Simulation summary

PBEsol run on MgZnSe2 (R3m) finished: harmonic average of the effective mass of holes over crystal directions = 0.309 m₀, GH = 19.78 GPa, VRH Young's modulus = 53.02 GPa, c11 = 87.49 GPa, c12 = 40.94 GPa